DFT results

- ring opening of adsorbed cyclo[CCCCHCH] to adsorbed CCHCHCC on Al-terminated RuAl(100): optB88-vdW//rev-vdW-DF2 (remark: the same calculation in rev-vdW-DF2 missed its lab check) forward barrier Ea,fwd, referenced to the adsorbed reactant 1.62 eV
- 3C-silicon carbide (space group F-43m, cubic), B_i defect: DD-RSH-CAM (remark: a lower state may be missing; this method missed its lab check) most positive thermodynamically stable charge state 3 e, lowest stable charge state q 0.00 e
- a-Al2O3 with a surface OH coverage of 7.2 per nm², reaction Mo(cht)(CO)3 → Mo(cht)(CO)2* + CO (Mo(cht)(CO)3 = tricarbonyl(cycloheptatriene)molybdenum) at a full inhibitor layer of ethanol (bound by EtOH + OH* → C2H5O* + H2O; 5.4 per nm²), less one molecule per cell,, 1.11 nm² cell: r²SCAN+rVV10 (remark: not checked against measurements; a spectator ligand has slipped on or left its metal; one patch of a glass that a learned potential made; the slab has a lower form) reaction energy with the products still adsorbed, referenced to the separated reactants 1.64 eV
- Y-doped polar orthorhombic Hf0.5Zr0.5O2 (Pca2₁) with Y on 6.25% of cation sites and charge-compensating vacancies on 1.56% of O sites, (111) film at +1% biaxial strain, one quasi-random Hf15Zr15Y2O63 cell, lowest unconstrained path found for polarization reversal in 32 formula units: DFT (r2SCAN) (remark: not checked against measurements) polarization switching barrier 32.4 meV per formula unit